r²SCAN+rVV10 predicts that a Sc4Rh2CuZn(10-10) slab (No. 166) (6.6 Å thick film) has a density of states within about 0.2 eV of the Fermi level of 0.732 states/eV per atom.
DFT-LDA gives a LaRh2SbAs(100) slab (No. 129) (6.6 Å thick film) a density of states within about 0.2 eV of the Fermi level of 0.827 states/eV per atom.
optPBE-vdW gives a film with its surfaces parallel to the (0001) planes of MgAg3Zn3 (ca. 9 Å thick, in the ordered crystal's own setting) a density of states within about 0.2 eV of the Fermi level of 0.406 states/eV per atom.
DFT (PBEsol) predicts that a PdAg4Zn5(101) slab (No. 123) (6.0 Å thick film) has a density of states within about 0.2 eV of the Fermi level of 0.398 states/eV per atom.
r²SCAN+SOC predicts that the (110) surface of α-ZrSi (Pnma) (6.6 Å film) has a density of states within about 0.2 eV of the Fermi level of 0.413 states/eV per atom.
MVS predicts that the (110) surface of TiNiCuAl (F-43m) (10.4 Å film) has a density of states within about 0.2 eV of the Fermi level of 0.569 states/eV per atom.
r²SCAN+D3(BJ)+SOC predicts that a NbRuGe(11-20) slab (No. 187) (8.5 Å thick film) has a density of states within about 0.2 eV of the Fermi level of 0.783 states/eV per atom.
HSE12 gives a Pd5Au(100) slab (No. 12) (9.0 Å thick film) a density of states within about 0.2 eV of the Fermi level of 0.862 states/eV per atom.
DFT (PBEsol) predicts that the (11-20) surface of Zr4RuAlC2 (P-6m2) (8.1 Å film) has a density of states within about 0.2 eV of the Fermi level of 0.667 states/eV per atom.
r²SCAN+SOC predicts that a Ti3In(111) slab (No. 221) (9.5 Å thick film) has a density of states within about 0.2 eV of the Fermi level of 1.401 states/eV per atom.
DFT (PBEsol) gives the (100) surface of Ti3Ga (Pmmn) (6.9 Å film) a density of states within about 0.2 eV of the Fermi level of 1.400 states/eV per atom.
r2SCAN meta-GGA predicts that the (101) surface of BaFe2Si2 (I4/mmm) (15.2 Å film) has a density of states within about 0.2 eV of the Fermi level of 0.607 states/eV per atom, a spin polarisation near the Fermi level of -5.02 % and a largest spin moment on one atom of 2.515 μB.
r2SCAN meta-GGA predicts that a film with its surfaces parallel to the (100) planes of ZrCo2P2 (ca. 7 Å thick, in the ordered crystal's own setting) has a density of states within about 0.2 eV of the Fermi level of 0.567 states/eV per atom, a spin polarisation near the Fermi level of -19.53 % and a largest spin moment on one atom of 1.028 μB.
SG4 predicts that an In2GeSTe2(110) slab (No. 107) (11.8 Å thick film) (remark: doubtful) has a density of states within about 0.2 eV of the Fermi level of 0.311 states/eV per atom.
DFT (PBEsol) predicts that a CrWCN(11-20) slab (No. 156) (8.4 Å thick film) has a density of states within about 0.2 eV of the Fermi level of 0.395 states/eV per atom.
DFT (PBEsol) gives a NbRh2Al(110) slab (No. 123) (8.1 Å thick film) a density of states within about 0.2 eV of the Fermi level of 0.824 states/eV per atom.
optB86b-vdW gives a ScRu2P2(100) slab (No. 139) (7.9 Å thick film) a density of states within about 0.2 eV of the Fermi level of 0.531 states/eV per atom.
BEEF-vdW predicts that an Ag3Zn3Al(0001) slab (No. 176) (11.1 Å thick film) (remark: doubtful) has a density of states within about 0.2 eV of the Fermi level of 0.252 states/eV per atom.
r²SCAN+SOC predicts that a MoRh2(001) slab (No. 62) (16.4 Å thick film) has a density of states within about 0.2 eV of the Fermi level of 0.673 states/eV per atom.
r2SCAN meta-GGA gives a film with its surfaces parallel to the (100) planes of PdCu3 (slab thickness of about 7 Å) a density of states within about 0.2 eV of the Fermi level of 0.325 states/eV per atom.
GAM predicts that ordered Hf1.5Ti0.5BiP (No. 156) has a density of states within about 0.2 eV of the Fermi level of 0.305 states/eV per atom.
r²SCAN+D3(BJ) gives a CaInF6(001) slab (No. 225) (12.9 Å thick film) a density of states within about 0.2 eV of the Fermi level of 2.051 states/eV per atom.
HISS gives a SrCaNiZn(11-20) slab (No. 160) (6.3 Å thick film) a density of states within about 0.2 eV of the Fermi level of 0.571 states/eV per atom.
HISS predicts that a film with its surfaces parallel to the (100) planes of BaRh2GeP (slab thickness of about 8 Å) has a density of states within about 0.2 eV of the Fermi level of 0.333 states/eV per atom.